Computed values

Compound & Space group & Theory & Relative energy taking the Amm2 atomic ordering with 53% unlike-species pairs as zero [meV per atom] \\
\hline
LaAcBa2O4I2 & Cm, No. 8 & PBEsol & -2.636 \\